| Crystal | Space group | Theory | Remark | Result |
|---|---|---|---|---|
| VCrGe2 | Pnma | r2SCAN | - | largest atomic moment 2.66 μB; magnetisation 0.00 T; size of the spin polarisation at Fermi level 0.00 %; lead of parallel spins over the best other order -132 meV per magnetic atom |
| Re2TcO6 (rhenium technetium oxide) | No. 162 | r²SCAN+U | - | largest atomic moment 1.61 μB; magnetisation 0.00 T; lead of parallel spins over the best other order -45 meV per magnetic atom |
| CuMgV2O6 (copper magnesium vanadium oxide) | No. 29 | r²SCAN+U | the magnetic order is undecided | largest atomic moment 0.80 μB; magnetisation 0.10 T; lead of parallel spins over the best other order 1 meV per magnetic atom |
| intermetallic U2OsGa3 | No. 194 | r2SCAN | - | largest atomic moment 2.48 μB; magnetisation 0.60 T; size of the spin polarisation at Fermi level 78 %; lead of parallel spins over the best other order 41 meV per magnetic atom |